{"compound": "CoCu3", "space_group": "Cmmm, #65", "method": "DFT-r2SCAN", "net spin moment [μB per atom]": 0.47}
{"compound": "Ti2Co4CuAg", "space_group": "P4/mmm", "system": "at 10 GPa", "method": "DFT-r2SCAN", "remark": "doubtful", "net spin moment [μB per atom]": 0.22}
{"compound": "La2NiAlO6", "space_group": "R-3, #148", "system": "(10-10)-layered antiferromagnetic order", "method": "DFT-HSE06", "net spin moment [μB per atom]": 0.00}
{"compound": "KReF6", "space_group": "Fm-3m", "system": "+3% uniaxial strain along [110]", "method": "DFT-r2SCAN", "net spin moment [μB per atom]": 0.25}
{"compound": "CrPt4", "space_group": "P-1, #2", "method": "DFT-r2SCAN", "net spin moment [μB per atom]": 0.00}
{"compound": "ZrCo7", "space_group": "P-6m2, #187", "method": "MS-PBEl", "net spin moment [μB per atom]": 1.16}
{"compound": "LuFe2CoC", "space_group": "P4/mmm", "system": "on the lattice of ScFe2CoC", "method": "rVV10", "remark": "doubtful: the result may owe much to the strain of another method's geometry", "net spin moment [μB per atom]": 0.30}
{"compound": "TaTiCo6", "space_group": "I4mm, #107", "method": "vdW-DF", "net spin moment [μB per atom]": 0.58}
{"compound": "MnPt3Ni4", "space_group": "P4/mmm, #123", "system": "biaxially strained by -1% in the (001) plane", "method": "DFT-r2SCAN", "remark": "not the ground state", "net spin moment [μB per atom]": 1.02}
{"compound": "Ca3NiMnO6", "space_group": "R-3c", "system": "-3.6% biaxial strain in the (11-20) plane", "method": "PBEsol+U", "remark": "not the ground state", "net spin moment [μB per atom]": 0.45}
{"compound": "CoIrCuZn", "space_group": "F-43m, #216", "method": "v2-sregTM", "remark": "doubtful: the run may have ended in a false, metastable or unconverged electronic or spin state", "net spin moment [μB per atom]": 0.59}
{"compound": "Ti2FeIr2CuGa2", "space_group": "P-4m2, #115", "method": "PBEsol+SOC", "net spin moment [μB per atom]": 0.12}
{"compound": "KMnCl3", "space_group": "Pm-3m, #221", "system": "biaxially strained by -1% in the (111) plane", "method": "PBEsol+U", "net spin moment [μB per atom]": 0.00}
{"compound": "Co2Pd2Ni3", "space_group": "R3m, #160", "method": "BEEF-vdW", "net spin moment [μB per atom]": 0.84}
{"compound": "CaCrF5", "space_group": "Immm, #71", "method": "DFT-HSE06", "net spin moment [μB per atom]": 0.00}
{"compound": "PuCl3", "system": "sheet", "method": "DFT-r2SCAN", "net spin moment [μB per atom]": 1.25}